{"formula": "Al(CH2CHCH2)(C2H5)/Ni2Al3(10-11) (Al-terminated)", "xc": "rev-vdW-DF2", "shortest bond between an Al atom of the adsorbate and an Al atom of the surface [angstrom]": 2.58, "shortest interfacial C–Al bond, adsorbate C to surface Al [angstrom]": 2.05, "maximum Al–C bond distance in the adsorbate [angstrom]": 2.38, "maximum C–C bond distance in the adsorbate [angstrom]": 1.55}